DFT results

FeK₂C₄O₄ (space group No. 70) / DFT-r2SCAN / mean on-site force constant Φii of K: 31 N/m / mean on-site force constant Φii of Fe: 729 N/m / mean on-site force constant Φii of C: 635 N/m / mean on-site force constant Φii of O: 473 N/m
CH₃KO₄S (space group No. 14) / r²SCAN+rVV10 / mean on-site force constant Φii of K: 42 N/m / mean on-site force constant Φii of H: 232 N/m / mean on-site force constant Φii of C: 827 N/m / mean on-site force constant Φii of O: 389 N/m / mean on-site force constant Φii of S: 1263 N/m
Gd2GeCl2 (space group P-3m1) / r²SCAN+rVV10 / mean on-site force constant Φii of Gd: 114 N/m / mean on-site force constant Φii of Ge: 124 N/m / mean on-site force constant Φii of Cl: 54 N/m
α-Y2Si2O7 (space group P-1) / DFT-r2SCAN / mean on-site force constant Φii of Y: 221 N/m / mean on-site force constant Φii of Si: 735 N/m / mean on-site force constant Φii of O: 301 N/m
Ba₃GeS₅ (space group No. 62) / r²SCAN+rVV10 / mean on-site force constant Φii of Ba: 65 N/m / mean on-site force constant Φii of Ge: 294 N/m / mean on-site force constant Φii of S: 106 N/m
CoCaP₄O₁₂ (space group No. 15) / r²SCAN+U / mean on-site force constant Φii of Ca: 150 N/m / mean on-site force constant Φii of Co: 167 N/m / mean on-site force constant Φii of P: 1036 N/m / mean on-site force constant Φii of O: 391 N/m
KNa2AuO2 (space group Pnnm) / DFT-r2SCAN / mean on-site force constant Φii of K: 42 N/m / mean on-site force constant Φii of Na: 63 N/m / mean on-site force constant Φii of Au: 210 N/m / mean on-site force constant Φii of O: 148 N/m
K4PtAs2 (space group R-3m) / r²SCAN+rVV10 / mean on-site force constant Φii of K: 26 N/m / mean on-site force constant Φii of Pt: 144 N/m / mean on-site force constant Φii of As: 98 N/m
InBi₃Te₆ (space group No. 160) / r²SCAN+rVV10 / mean on-site force constant Φii of Bi: 75 N/m / mean on-site force constant Φii of In: 70 N/m / mean on-site force constant Φii of Te: 70 N/m
ZnNaKO₂ (space group No. 15) / DFT-r2SCAN / mean on-site force constant Φii of K: 39 N/m / mean on-site force constant Φii of Na: 83 N/m / mean on-site force constant Φii of Zn: 174 N/m / mean on-site force constant Φii of O: 134 N/m
CaZnOSe (space group P63mc) / DFT-r2SCAN / mean on-site force constant Φii of Ca: 101 N/m / mean on-site force constant Φii of Zn: 138 N/m / mean on-site force constant Φii of O: 149 N/m / mean on-site force constant Φii of Se: 122 N/m
Ca7H12Cl2 (space group P-6) / DFT-r2SCAN / mean on-site force constant Φii of Ca: 102 N/m / mean on-site force constant Φii of H: 49 N/m / mean on-site force constant Φii of Cl: 65 N/m
Ba2ZrF8 (space group Pnma) / DFT-r2SCAN / mean on-site force constant Φii of Ba: 97 N/m / mean on-site force constant Φii of Zr: 463 N/m / mean on-site force constant Φii of F: 105 N/m
MnTlAs₃S₆ (space group No. 159) / DFT-r2SCAN / mean on-site force constant Φii of Tl: 23 N/m / mean on-site force constant Φii of Mn: 62 N/m / mean on-site force constant Φii of As: 176 N/m / mean on-site force constant Φii of S: 115 N/m
Sr₃InB₃O₉ (space group No. 148) / DFT-r2SCAN / mean on-site force constant Φii of Sr: 115 N/m / mean on-site force constant Φii of In: 281 N/m / mean on-site force constant Φii of B: 618 N/m / mean on-site force constant Φii of O: 301 N/m
Sr₆N₂Te₃ (space group No. 167) / r²SCAN+rVV10 / mean on-site force constant Φii of Sr: 84 N/m / mean on-site force constant Φii of N: 102 N/m / mean on-site force constant Φii of Te: 63 N/m
β-manganese dioxide (space group No. 136) / r²SCAN+U / mean on-site force constant Φii of Mn: 431 N/m / mean on-site force constant Φii of O: 266 N/m
ScNH₃Cl₃ (space group No. 2) / r²SCAN+rVV10 / mean on-site force constant Φii of Sc: 189 N/m / mean on-site force constant Φii of N: 806 N/m / mean on-site force constant Φii of H: 265 N/m / mean on-site force constant Φii of Cl: 74 N/m
AlNbP₂O₁₂S (space group No. 9) / DFT-r2SCAN / mean on-site force constant Φii of Al: 290 N/m / mean on-site force constant Φii of Nb: 611 N/m / mean on-site force constant Φii of P: 1034 N/m / mean on-site force constant Φii of S: 1286 N/m / mean on-site force constant Φii of O: 389 N/m
LiCsF₂ (space group No. 15) / DFT-r2SCAN / mean on-site force constant Φii of Cs: 41 N/m / mean on-site force constant Φii of Li: 93 N/m / mean on-site force constant Φii of F: 63 N/m
anatase titanium dioxide / DFT-r2SCAN / mean on-site force constant Φii of Ti: 319 N/m / mean on-site force constant Φii of O: 217 N/m
FeNiAgF₆ (space group No. 163) / r²SCAN+U / mean on-site force constant Φii of Ag: 53 N/m / mean on-site force constant Φii of Ni: 236 N/m / mean on-site force constant Φii of Fe: 327 N/m / mean on-site force constant Φii of F: 116 N/m
Cr₂MnNa₂Se₆ (space group No. 12) / DFT-r2SCAN / mean on-site force constant Φii of Na: 28 N/m / mean on-site force constant Φii of Mn: 165 N/m / mean on-site force constant Φii of Cr: 161 N/m / mean on-site force constant Φii of Se: 110 N/m
CaPo (space group Fm-3m) / r²SCAN+rVV10 / mean on-site force constant Φii of Ca: 56 N/m / mean on-site force constant Φii of Po: 67 N/m
SbAsTeSe₂ (space group No. 160) / r²SCAN+rVV10 / mean on-site force constant Φii of Sb: 79 N/m / mean on-site force constant Φii of As: 67 N/m / mean on-site force constant Φii of Te: 82 N/m / mean on-site force constant Φii of Se: 68 N/m
Cs2K2RuO4 (space group C2/m) / DFT-r2SCAN / mean on-site force constant Φii of Cs: 47 N/m / mean on-site force constant Φii of K: 46 N/m / mean on-site force constant Φii of Ru: 392 N/m / mean on-site force constant Φii of O: 150 N/m
Sn₃Fe₂Mn (space group No. 65) / DFT-r2SCAN / mean on-site force constant Φii of Mn: 143 N/m / mean on-site force constant Φii of Fe: 128 N/m / mean on-site force constant Φii of Sn: 121 N/m
NiRuSbO6 (space group P-31c) / r²SCAN+U / mean on-site force constant Φii of Ni: 125 N/m / mean on-site force constant Φii of Ru: 603 N/m / mean on-site force constant Φii of Sb: 528 N/m / mean on-site force constant Φii of O: 236 N/m
SrSbF₅ (space group No. 57) / DFT-r2SCAN / mean on-site force constant Φii of Sr: 105 N/m / mean on-site force constant Φii of Sb: 316 N/m / mean on-site force constant Φii of F: 98 N/m
AuBa₂As (space group No. 225) / r²SCAN+rVV10 / mean on-site force constant Φii of Ba: 52 N/m / mean on-site force constant Φii of Au: 27 N/m / mean on-site force constant Φii of As: 54 N/m
Pb₂Mg₂Rb₃Cs (space group No. 6) / DFT-r2SCAN / mean on-site force constant Φii of Cs: 19 N/m / mean on-site force constant Φii of Rb: 15 N/m / mean on-site force constant Φii of Mg: 48 N/m / mean on-site force constant Φii of Pb: 50 N/m
SnZrS₃ (space group No. 62) / r²SCAN+rVV10 / mean on-site force constant Φii of Zr: 166 N/m / mean on-site force constant Φii of Sn: 84 N/m / mean on-site force constant Φii of S: 117 N/m